PBE predicts that anatase-type ZrO₂ (fixed SnO₂ cell) has a lowest ω_opt(Γ) (< 0 if imaginary) of 133.7 1/cm. PBEsol predicts that tetragonal SnWTe₈ (P422) has a lowest ω_opt(Γ) (< 0 if imaginary) of 29.17 1/cm. r2SCAN gives fluorite-type CoSi₂ (pressurized to 12 GPa) a lowest ω_opt(Γ) (< 0 if imaginary) of 377.5 1/cm. r2SCAN gives rhombohedral Sr₃V₂O₈ (R3̄m) (+2.4% strain along the [0001] axis, no transverse cell relaxation) a lowest ω_opt(Γ) (< 0 if imaginary) of -69.94 1/cm, an average high-frequency dielectric constant of 3.548, a static refractive index n(0) averaged over directions of 1.884 and a Δn (ne − no) of 0.011. SevenNet-l3i5 (machine-learned potential) gives wurtzite InAs a lowest ω_opt(Γ) (< 0 if imaginary) of 48.65 1/cm. LDA gives monoclinic ZnTeCl (P2₁/m) a lowest ω_opt(Γ) (< 0 if imaginary) of -131.2 1/cm. PET-OMat-S (machine-learned potential) predicts that hexagonal VB₂ (-0.8% axial strain in the [11̄00] direction) has a lowest ω_opt(Γ) (< 0 if imaginary) of 454.1 1/cm. PET-OMat-S (machine-learned potential) gives orthorhombic InBPAs (Pmm2) a lowest ω_opt(Γ) (< 0 if imaginary) of 85.52 1/cm. SevenNet-l3i5+D3(BJ) (machine-learned potential) gives cubic K₃Bi (+2% strain along the [110] axis, no transverse cell relaxation) a lowest ω_opt(Γ) (< 0 if imaginary) of 58.87 1/cm. PBE gives orthorhombic Ba₂SnTiO₆ (Pmm2) a lowest ω_opt(Γ) (< 0 if imaginary) of -233.1 1/cm and an average high-frequency dielectric constant of 5.194. revPBE gives fluorite-type PtSn2 (Fm-3m) a lowest ω_opt(Γ) (< 0 if imaginary) of 125.4 1/cm. PBEsol predicts that cubic SrTiO₃ (+2.4% strain along the [110] axis, no transverse cell relaxation) has a lowest ω_opt(Γ) (< 0 if imaginary) of -156.5 1/cm, an average high-frequency dielectric constant of 6.409 and a static refractive index n(0) averaged over directions of 2.532. Measurements on unstrained SrTiO3 (Pm-3m) find an electronic permittivity of 6.2 (square of refractive index). Measurements on unstrained SrTiO3 (cubic perovskite, Pm-3m) find a refractive index of 2.38 (at 633 nm, 298 K). PBE gives trigonal CdHgTe₂ (P3m1) a lowest ω_opt(Γ) (< 0 if imaginary) of 23.21 1/cm. PBE predicts that dolomite-type SrB₂SnO₆ (R3̄) has a lowest ω_opt(Γ) (< 0 if imaginary) of 115.0 1/cm, an average high-frequency dielectric constant of 3.207, a static refractive index n(0) averaged over directions of 1.791 and a Δn (ne − no) of -0.150. PBEsol predicts that a two-dimensional crystal of InGaS₂ has a lowest ω_opt(Γ) (< 0 if imaginary) of 53.79 1/cm. WC predicts that hexagonal Na₃Sb (+0.75% (0001) biaxial strain) has a lowest ω_opt(Γ) (< 0 if imaginary) of 47.17 1/cm.